Computed values

Calculations on Ag3Cd2BiO6 (C2/m) (-3% biaxial strain in the (010) plane) with PBEsol (remark: without LO-TO splitting) yield a top optical phonon of 604 cm⁻¹.
With SG4, we obtain for RbYTe$_2$ (P$\bar{3}$m1) (remark: without LO-TO splitting) a top optical phonon of 185 cm⁻¹.
With HSE06, we obtain for Y$_4$NS$_3$ (I4/mmm) (remark: without LO-TO splitting) a top optical phonon of 390 cm⁻¹.
With LDA, we obtain for MgCdZn$_2$S$_4$ (P$\bar{4}$2m) (remark: without LO-TO splitting) a top optical phonon of 374 cm⁻¹.
With r²SCAN, we obtain for AlInSi$_2$O$_7$ (C2) (remark: without LO-TO splitting) a top optical phonon of 1093 cm⁻¹.
Calculations on VNb$_2$W$_3$ (P4/mmm) with HISS (remark: without LO-TO splitting) yield a top optical phonon of 323 cm⁻¹.
With r2SCAN+rVV10, we obtain for AuTlBr$_4$ (C2/m) (biaxial ε$_∥$ = -0.75%, (010) plane) (remark: without LO-TO splitting) a top optical phonon of 243 cm⁻¹.
With PET-OMAD-S (machine-learned potential), we obtain for Na$_3$As (trisodium arsenide) (P6$_3$/mmc) (remark: without LO-TO splitting) a top optical phonon of 207 cm⁻¹.
Calculations on Al$_2$PbBr$_6$ (R3) (in the Ga$_2$PbBr$_6$ lattice) with PET-OMat-S+D3(BJ) (machine-learned potential) (remark: without LO-TO splitting) yield a top optical phonon of 466 cm⁻¹.
Calculations on Sc$_2$TaNbGe$_2$ (P$\bar{4}$m2) with HSE06 (remark: without LO-TO splitting) yield a top optical phonon of 254 cm⁻¹.
With PBEsol, we obtain for Sc$_2$AgGa (P4/mmm) (remark: without LO-TO splitting) a top optical phonon of 241 cm⁻¹.
With r²SCAN, we obtain for InAl$_3$As$_2$Sb$_2$ (R3m) (remark: without LO-TO splitting) a top optical phonon of 363 cm⁻¹.
With LDA, we obtain for Ti$_3$InN (Pm$\bar{3}$m) (+2% biaxial (001) strain at constant perpendicular cell length) (remark: without LO-TO splitting) a top optical phonon of 601 cm⁻¹.
Calculations on CaPdGa$_6$ (P4/mmm) with PBEsol (remark: without LO-TO splitting) yield a top optical phonon of 256 cm⁻¹.
With PBEsol, we obtain for FrRb$_2$Ag$_3$Sb$_2$ (R$\bar{3}$m) (remark: without LO-TO splitting) a top optical phonon of 203 cm⁻¹.
Calculations on In2GeTe (I-42d) (-1.6% biaxial strain in the (001) plane) with PBEsol (remark: without LO-TO splitting) yield a top optical phonon of 244 cm⁻¹.
Calculations on V2GaC (P63/mmc) (+3.6% uniaxial strain along [11-20]) with HSE06 (remark: without LO-TO splitting) yield a top optical phonon of 721 cm⁻¹.
With HSE06, we obtain for Cs$_2$Al$_2$P$_2$S (C2/m) (biaxial ε$_∥$ = +1%, (001) plane) (remark: without LO-TO splitting) a top optical phonon of 429 cm⁻¹.
With r²SCAN, we obtain for Ag$_4$Au$_4$Ge (I4/mmm) (remark: without LO-TO splitting) a top optical phonon of 142 cm⁻¹.
Calculations on TlHF$_2$ (R$\bar{3}$m) ([0001] axis strained uniaxially by +1%) with PBEsol (remark: without LO-TO splitting) yield a top optical phonon of 1444 cm⁻¹.
With PET-MAD-S 1.6 (machine-learned potential), we obtain for Al$_6$P$_5$As (P$\bar{4}$m2) (remark: without LO-TO splitting) a top optical phonon of 490 cm⁻¹.
With PET-OMat-S (machine-learned potential), we obtain for BaYCu$_2$Ge$_2$ (P$\bar{3}$m1) (remark: without LO-TO splitting) a top optical phonon of 193 cm⁻¹.
Calculations on CdZn$_4$Te$_5$ (P3m1) (biaxial ε$_∥$ = -1%, (0001) plane) with r²SCAN (remark: without LO-TO splitting) yield a top optical phonon of 202 cm⁻¹.
With PBEsol, we obtain for GaB$_3$P$_3$Sb (Cm) (remark: without LO-TO splitting) a top optical phonon of 727 cm⁻¹.